Simulation summary

When the reaction [C5H9O2]* + MoCl5 → Cl* + [C5H9O2]MoCl4 at a full inhibitor layer of pivalic acid (bound by tBuCOOH + OH* → C5H9O2* + H2O; 2.8 per nm²), less one molecule per cell, on a-SiO2 (4.1 OH/nm²) (1.45 nm² cell) is calculated with r2SCAN+rVV10 (remark: an unconfirmed saddle; one patch of a glass that a learned potential made; the slab has a lower form), the Bader atomic charge of the Si atom taking part in the reaction, at the transition state is 3.34 e, the Bader atomic charge of the O atom taking part in the reaction, at the transition state is -1.37 e, the Bader atomic charge of the Mo atom taking part in the reaction, at the transition state is 2.10 e and the Bader atomic charge of the Cl atom taking part in the reaction, at the transition state is -0.49 e.